DFT results

- bare rutile TiO₂(110), ordered monolayer of the phosphonic acid C6H6F9O3P (R-PO(OH)2 → RPO3H* + H*, R = 1H,1H,2H,2H-perfluorohexyl, H* on a surface anion), 1-molecule cell, 2.61 molecules/nm²: rev-vdW-DF2 (remark: sensitive to the slab's thickness) total number of gauche linkages in the tails 0 per cell, avg. no. of bonds to substrate 2 per molecule, mean bond length between adsorbate O and surface Ti 2.04 angstrom
- Si(111), with one H on each top Si atom, ordered monolayer of the alkene C13H24 (Si-H* + R-CH=CH2 → Si-CH2CH2R*, R = undec-10-enyl), 3.91 molecules per nm², 2 per cell: rev-vdW-DF2 total number of gauche linkages in the tails 0 per cell, avg. no. of bonds to substrate 1 per molecule, mean bond length between adsorbate C and surface Si 1.92 angstrom
- monoclinic ZrO₂(1̄11) hydroxylated to 4.5 bridging OH nm⁻², ordered monolayer of the aminosilane C16H37NSi (O-H* + R-SiMe2(NMe2) → O-SiMe2R* + HNMe2, R = dodecyl), 1-molecule cell, 2.25 molecules/nm²: rev-vdW-DF2 (remark: includes a rearrangement of the surface) total number of gauche linkages in the tails 0 per cell, avg. no. of bonds to substrate 1 per molecule, Si(molecule)–O(surface) bond length 1.66 angstrom
- uncoated hexagonal La₂O₃ (0001), ordered monolayer of the carboxylic acid C9H18O2 (R-COOH → RCOO* + H*, R = octyl, H* on a surface anion), 2-molecule cell, 4.99 molecules/nm²: rev-vdW-DF2 (remark: includes a rearrangement of the surface) total number of gauche linkages in the tails 0 per cell, avg. no. of bonds to substrate 4 per molecule, mean bond length between adsorbate O and surface La 2.70 angstrom